Computed values

We ran DFT (r2SCAN) on InCo4NiSe8 (space group F-43m) and found that its DOS near E_F (about ±0.4 eV) is 0.490 states/eV per atom, its G_VRH is 35.61 GPa, its VRH-averaged elastic modulus E is 95.17 GPa, its elastic tensor component C11 is 144.9 GPa, its elastic tensor component C12 is 72.81 GPa and its elastic tensor component C44 is 35.31 GPa.